First-principles data

gaseous YCl3(PMe3), name: trichloro(trimethylphosphine)yttrium by G0W0@ωB97X-D3(BJ)//ωB97X-D3(BJ) (remark: not checked against measurements) → negative of the energy of occupied level 1 relative to vacuum, counted from the highest, degenerate levels grouped 10.4 eV, negative of the energy of occupied level 2 relative to vacuum, counted from the highest, degenerate levels grouped 10.9 eV, negative of the energy of occupied level 3 relative to vacuum, counted from the highest, degenerate levels grouped 11.2 eV, negative of the energy of occupied level 4 relative to vacuum, counted from the highest, degenerate levels grouped 11.7 eV, negative of the energy of occupied level 5 relative to vacuum, counted from the highest, degenerate levels grouped 12.2 eV, negative of the energy of occupied level 6 relative to vacuum, counted from the highest, degenerate levels grouped 13.0 eV
gaseous tBuCHO, name: 2,2-dimethylpropanal by G0W0@ωB97X-D3(BJ)//ωB97X-D3(BJ) → negative of the energy of occupied level 1 relative to vacuum, counted from the highest, degenerate levels grouped 10.0 eV, negative of the energy of occupied level 2 relative to vacuum, counted from the highest, degenerate levels grouped 12.2 eV, negative of the energy of occupied level 3 relative to vacuum, counted from the highest, degenerate levels grouped 13.4 eV, negative of the energy of occupied level 4 relative to vacuum, counted from the highest, degenerate levels grouped 13.5 eV, negative of the energy of occupied level 5 relative to vacuum, counted from the highest, degenerate levels grouped 14.0 eV, negative of the energy of occupied level 6 relative to vacuum, counted from the highest, degenerate levels grouped 14.5 eV
gaseous ZrH3, name: zirconium trihydride by G0W0@ωB97X-D3(BJ)//ωB97X-D3(BJ) (remark: not checked against measurements) → negative of the energy of occupied level 1 relative to vacuum, counted from the highest, degenerate levels grouped 7.7 eV, negative of the energy of occupied level 2 relative to vacuum, counted from the highest, degenerate levels grouped 10.5 eV, negative of the energy of occupied level 3 relative to vacuum, counted from the highest, degenerate levels grouped 11.4 eV, negative of the energy of occupied level 4 relative to vacuum, counted from the highest, degenerate levels grouped 11.5 eV, negative of the energy of occupied level 5 relative to vacuum, counted from the highest, degenerate levels grouped 37.4 eV, negative of the energy of occupied level 6 relative to vacuum, counted from the highest, degenerate levels grouped 38.1 eV
gaseous Cr(C2Me2)(CO)4, name: (2-butyne)tetracarbonylchromium by G0W0@ωB97X-D3(BJ)//ωB97X-D3(BJ) (remark: not checked against measurements) → negative of the energy of occupied level 1 relative to vacuum, counted from the highest, degenerate levels grouped 7.5 eV, negative of the energy of occupied level 2 relative to vacuum, counted from the highest, degenerate levels grouped 8.0 eV, negative of the energy of occupied level 3 relative to vacuum, counted from the highest, degenerate levels grouped 9.1 eV, negative of the energy of occupied level 4 relative to vacuum, counted from the highest, degenerate levels grouped 10.3 eV, negative of the energy of occupied level 5 relative to vacuum, counted from the highest, degenerate levels grouped 10.4 eV, negative of the energy of occupied level 6 relative to vacuum, counted from the highest, degenerate levels grouped 13.7 eV
gaseous AlMe2(NSi2H6), name: (disilylamido)dimethylaluminium by G0W0@ωB97X-D3(BJ)//ωB97X-D3(BJ) → negative of the energy of occupied level 1 relative to vacuum, counted from the highest, degenerate levels grouped 10.0 eV
gaseous YCl2(NiPr2), name: dichloro(diisopropylamido)yttrium by G0W0@ωB97X-D3(BJ)//ωB97X-D3(BJ) (remark: not checked against measurements) → negative of the energy of occupied level 1 relative to vacuum, counted from the highest, degenerate levels grouped 8.3 eV, negative of the energy of occupied level 2 relative to vacuum, counted from the highest, degenerate levels grouped 10.3 eV, negative of the energy of occupied level 3 relative to vacuum, counted from the highest, degenerate levels grouped 11.0 eV, negative of the energy of occupied level 4 relative to vacuum, counted from the highest, degenerate levels grouped 11.1 eV, negative of the energy of occupied level 5 relative to vacuum, counted from the highest, degenerate levels grouped 11.2 eV, negative of the energy of occupied level 6 relative to vacuum, counted from the highest, degenerate levels grouped 11.5 eV
gaseous C2F5COF, name: pentafluoropropionyl fluoride by G0W0@ωB97X-D3(BJ)//ωB97X-D3(BJ) → negative of the energy of occupied level 1 relative to vacuum, counted from the highest, degenerate levels grouped 13.0 eV, negative of the energy of occupied level 2 relative to vacuum, counted from the highest, degenerate levels grouped 14.7 eV, negative of the energy of occupied level 3 relative to vacuum, counted from the highest, degenerate levels grouped 15.1 eV, negative of the energy of occupied level 4 relative to vacuum, counted from the highest, degenerate levels grouped 16.2 eV, negative of the energy of occupied level 5 relative to vacuum, counted from the highest, degenerate levels grouped 16.4 eV, negative of the energy of occupied level 6 relative to vacuum, counted from the highest, degenerate levels grouped 16.9 eV
gaseous WOF4(NHMe2), name: (dimethylamine)tetrafluorooxotungsten by G0W0@ωB97X-D3(BJ)//ωB97X-D3(BJ) (remark: not checked against measurements) → negative of the energy of occupied level 1 relative to vacuum, counted from the highest, degenerate levels grouped 11.4 eV, negative of the energy of occupied level 2 relative to vacuum, counted from the highest, degenerate levels grouped 13.0 eV, negative of the energy of occupied level 3 relative to vacuum, counted from the highest, degenerate levels grouped 14.2 eV, negative of the energy of occupied level 4 relative to vacuum, counted from the highest, degenerate levels grouped 14.3 eV, negative of the energy of occupied level 5 relative to vacuum, counted from the highest, degenerate levels grouped 14.3 eV, negative of the energy of occupied level 6 relative to vacuum, counted from the highest, degenerate levels grouped 14.7 eV
gaseous Sn(MeCp)2, name: bis(methylcyclopentadienyl)tin by G0W0@ωB97X-D3(BJ)//ωB97X-D3(BJ) → negative of the energy of occupied level 1 relative to vacuum, counted from the highest, degenerate levels grouped 7.7 eV
gaseous RuCl, name: ruthenium monochloride by G0W0@ωB97X-D3(BJ)//ωB97X-D3(BJ) (remark: not checked against measurements) → negative of the energy of occupied level 1 relative to vacuum, counted from the highest, degenerate levels grouped 8.2 eV, negative of the energy of occupied level 2 relative to vacuum, counted from the highest, degenerate levels grouped 9.1 eV, negative of the energy of occupied level 3 relative to vacuum, counted from the highest, degenerate levels grouped 10.2 eV, negative of the energy of occupied level 4 relative to vacuum, counted from the highest, degenerate levels grouped 10.6 eV, negative of the energy of occupied level 5 relative to vacuum, counted from the highest, degenerate levels grouped 11.4 eV, negative of the energy of occupied level 6 relative to vacuum, counted from the highest, degenerate levels grouped 11.5 eV
gaseous YCl2I, name: dichloroiodoyttrium by G0W0@ωB97X-D3(BJ)//ωB97X-D3(BJ) (remark: not checked against measurements) → negative of the energy of occupied level 1 relative to vacuum, counted from the highest, degenerate levels grouped 10.2 eV, negative of the energy of occupied level 2 relative to vacuum, counted from the highest, degenerate levels grouped 10.9 eV, negative of the energy of occupied level 3 relative to vacuum, counted from the highest, degenerate levels grouped 11.9 eV, negative of the energy of occupied level 4 relative to vacuum, counted from the highest, degenerate levels grouped 12.2 eV, negative of the energy of occupied level 5 relative to vacuum, counted from the highest, degenerate levels grouped 12.5 eV, negative of the energy of occupied level 6 relative to vacuum, counted from the highest, degenerate levels grouped 12.9 eV
gaseous NbO(NH2)3, name: triamidooxoniobium by G0W0@ωB97X-D3(BJ)//ωB97X-D3(BJ) (remark: not checked against measurements; a structure keeps a stray imaginary mode) → negative of the energy of occupied level 1 relative to vacuum, counted from the highest, degenerate levels grouped 9.0 eV, negative of the energy of occupied level 2 relative to vacuum, counted from the highest, degenerate levels grouped 10.3 eV, negative of the energy of occupied level 3 relative to vacuum, counted from the highest, degenerate levels grouped 11.6 eV, negative of the energy of occupied level 4 relative to vacuum, counted from the highest, degenerate levels grouped 11.9 eV, negative of the energy of occupied level 5 relative to vacuum, counted from the highest, degenerate levels grouped 13.5 eV, negative of the energy of occupied level 6 relative to vacuum, counted from the highest, degenerate levels grouped 16.4 eV
gaseous TeOF2, name: difluorooxotellurium by G0W0@ωB97X-D3(BJ)//ωB97X-D3(BJ) → negative of the energy of occupied level 1 relative to vacuum, counted from the highest, degenerate levels grouped 11.6 eV
gaseous NMe2Pr, name: N,N-dimethylpropylamine by G0W0@ωB97X-D3(BJ)//ωB97X-D3(BJ) → negative of the energy of occupied level 1 relative to vacuum, counted from the highest, degenerate levels grouped 8.5 eV, negative of the energy of occupied level 2 relative to vacuum, counted from the highest, degenerate levels grouped 11.9 eV, negative of the energy of occupied level 3 relative to vacuum, counted from the highest, degenerate levels grouped 12.4 eV, negative of the energy of occupied level 4 relative to vacuum, counted from the highest, degenerate levels grouped 13.1 eV, negative of the energy of occupied level 5 relative to vacuum, counted from the highest, degenerate levels grouped 13.6 eV, negative of the energy of occupied level 6 relative to vacuum, counted from the highest, degenerate levels grouped 13.9 eV
gaseous AsI, name: arsenic monoiodide by G0W0@ωB97X-D3(BJ)//ωB97X-D3(BJ) (remark: not checked against measurements) → negative of the energy of occupied level 1 relative to vacuum, counted from the highest, degenerate levels grouped 8.7 eV, negative of the energy of occupied level 2 relative to vacuum, counted from the highest, degenerate levels grouped 10.3 eV, negative of the energy of occupied level 3 relative to vacuum, counted from the highest, degenerate levels grouped 11.1 eV, negative of the energy of occupied level 4 relative to vacuum, counted from the highest, degenerate levels grouped 11.1 eV, negative of the energy of occupied level 5 relative to vacuum, counted from the highest, degenerate levels grouped 11.7 eV, negative of the energy of occupied level 6 relative to vacuum, counted from the highest, degenerate levels grouped 17.0 eV
gaseous HfO(OH), name: hydroxooxohafnium by G0W0@ωB97X-D3(BJ)//ωB97X-D3(BJ) (remark: not checked against measurements) → negative of the energy of occupied level 1 relative to vacuum, counted from the highest, degenerate levels grouped 7.5 eV, negative of the energy of occupied level 2 relative to vacuum, counted from the highest, degenerate levels grouped 10.8 eV, negative of the energy of occupied level 3 relative to vacuum, counted from the highest, degenerate levels grouped 10.9 eV, negative of the energy of occupied level 4 relative to vacuum, counted from the highest, degenerate levels grouped 12.4 eV, negative of the energy of occupied level 5 relative to vacuum, counted from the highest, degenerate levels grouped 12.6 eV, negative of the energy of occupied level 6 relative to vacuum, counted from the highest, degenerate levels grouped 16.9 eV
gaseous IrF(CO), name: carbonylfluoroiridium by G0W0@ωB97X-D3(BJ)//ωB97X-D3(BJ) (remark: not checked against measurements) → negative of the energy of occupied level 1 relative to vacuum, counted from the highest, degenerate levels grouped 10.1 eV, negative of the energy of occupied level 2 relative to vacuum, counted from the highest, degenerate levels grouped 10.2 eV, negative of the energy of occupied level 3 relative to vacuum, counted from the highest, degenerate levels grouped 10.7 eV, negative of the energy of occupied level 4 relative to vacuum, counted from the highest, degenerate levels grouped 10.9 eV, negative of the energy of occupied level 5 relative to vacuum, counted from the highest, degenerate levels grouped 11.4 eV, negative of the energy of occupied level 6 relative to vacuum, counted from the highest, degenerate levels grouped 12.1 eV
gaseous SiCl2(NEt2), name: dichloro(diethylamido)silicon by G0W0@ωB97X-D3(BJ)//ωB97X-D3(BJ) (remark: not checked against measurements) → negative of the energy of occupied level 1 relative to vacuum, counted from the highest, degenerate levels grouped 8.0 eV, negative of the energy of occupied level 2 relative to vacuum, counted from the highest, degenerate levels grouped 9.2 eV, negative of the energy of occupied level 3 relative to vacuum, counted from the highest, degenerate levels grouped 9.9 eV, negative of the energy of occupied level 4 relative to vacuum, counted from the highest, degenerate levels grouped 11.6 eV, negative of the energy of occupied level 5 relative to vacuum, counted from the highest, degenerate levels grouped 11.9 eV, negative of the energy of occupied level 6 relative to vacuum, counted from the highest, degenerate levels grouped 12.1 eV
gaseous CuCp(OH), name: (cyclopentadienyl)(hydroxo)copper by G0W0@ωB97X-D3(BJ)//ωB97X-D3(BJ) (remark: not checked against measurements) → negative of the energy of occupied level 1 relative to vacuum, counted from the highest, degenerate levels grouped 8.5 eV, negative of the energy of occupied level 2 relative to vacuum, counted from the highest, degenerate levels grouped 8.7 eV, negative of the energy of occupied level 3 relative to vacuum, counted from the highest, degenerate levels grouped 9.3 eV, negative of the energy of occupied level 4 relative to vacuum, counted from the highest, degenerate levels grouped 10.0 eV, negative of the energy of occupied level 5 relative to vacuum, counted from the highest, degenerate levels grouped 10.3 eV, negative of the energy of occupied level 6 relative to vacuum, counted from the highest, degenerate levels grouped 10.5 eV
gaseous RhFCl, name: chlorofluororhodium by G0W0@ωB97X-D3(BJ)//ωB97X-D3(BJ) (remark: not checked against measurements) → negative of the energy of occupied level 1 relative to vacuum, counted from the highest, degenerate levels grouped 10.6 eV, negative of the energy of occupied level 2 relative to vacuum, counted from the highest, degenerate levels grouped 11.0 eV, negative of the energy of occupied level 3 relative to vacuum, counted from the highest, degenerate levels grouped 11.4 eV, negative of the energy of occupied level 4 relative to vacuum, counted from the highest, degenerate levels grouped 12.1 eV, negative of the energy of occupied level 5 relative to vacuum, counted from the highest, degenerate levels grouped 12.3 eV, negative of the energy of occupied level 6 relative to vacuum, counted from the highest, degenerate levels grouped 13.1 eV
gaseous Mg(tBu)Cl, name: (tert-butyl)chloromagnesium by G0W0@ωB97X-D3(BJ)//ωB97X-D3(BJ) → negative of the energy of occupied level 1 relative to vacuum, counted from the highest, degenerate levels grouped 8.6 eV
gaseous MoCl3(NEt2), name: trichloro(diethylamido)molybdenum by G0W0@ωB97X-D3(BJ)//ωB97X-D3(BJ) (remark: not checked against measurements) → negative of the energy of occupied level 1 relative to vacuum, counted from the highest, degenerate levels grouped 8.1 eV, negative of the energy of occupied level 2 relative to vacuum, counted from the highest, degenerate levels grouped 8.6 eV, negative of the energy of occupied level 3 relative to vacuum, counted from the highest, degenerate levels grouped 9.9 eV, negative of the energy of occupied level 4 relative to vacuum, counted from the highest, degenerate levels grouped 10.7 eV, negative of the energy of occupied level 5 relative to vacuum, counted from the highest, degenerate levels grouped 11.0 eV, negative of the energy of occupied level 6 relative to vacuum, counted from the highest, degenerate levels grouped 11.4 eV
gaseous ScCl2(NiPr2), name: dichloro(diisopropylamido)scandium by G0W0@ωB97X-D3(BJ)//ωB97X-D3(BJ) (remark: not checked against measurements) → negative of the energy of occupied level 1 relative to vacuum, counted from the highest, degenerate levels grouped 8.6 eV, negative of the energy of occupied level 2 relative to vacuum, counted from the highest, degenerate levels grouped 10.7 eV, negative of the energy of occupied level 3 relative to vacuum, counted from the highest, degenerate levels grouped 11.1 eV, negative of the energy of occupied level 4 relative to vacuum, counted from the highest, degenerate levels grouped 11.3 eV, negative of the energy of occupied level 5 relative to vacuum, counted from the highest, degenerate levels grouped 11.7 eV, negative of the energy of occupied level 6 relative to vacuum, counted from the highest, degenerate levels grouped 12.2 eV
gaseous SeO(OH), name: hydroxooxoselenium by G0W0@ωB97X-D3(BJ)//ωB97X-D3(BJ) (remark: not checked against measurements) → negative of the energy of occupied level 1 relative to vacuum, counted from the highest, degenerate levels grouped 9.2 eV, negative of the energy of occupied level 2 relative to vacuum, counted from the highest, degenerate levels grouped 11.4 eV, negative of the energy of occupied level 3 relative to vacuum, counted from the highest, degenerate levels grouped 11.7 eV, negative of the energy of occupied level 4 relative to vacuum, counted from the highest, degenerate levels grouped 11.8 eV, negative of the energy of occupied level 5 relative to vacuum, counted from the highest, degenerate levels grouped 12.9 eV, negative of the energy of occupied level 6 relative to vacuum, counted from the highest, degenerate levels grouped 13.5 eV